Simulation summary

formula; space group; system; method; remark; result
Zn3Cd3S5Se; No. 1; keeping the Mg3Zn3S5Se lattice; DFT (r2SCAN); -; hole mass (harmonic mean over directions) 0.427 m_e
Ca8Cu; Fm-3m; -; hybrid DFT (HSE06); doubtful: it includes the strain energy of another functional's geometry; formation energy 0.01 eV per atom
Sr2SnSb2; No. 71; -; PET-OMAD-S (machine-learned potential); -; lowest optical phonon at the zone centre (negative if imaginary) 63.45 cm⁻¹
Sc3IrRhGa; No. 139; keeping the Sc3IrRhSn lattice; GAM; -; density of states within about 0.4 eV of the Fermi level 0.571 states/eV per atom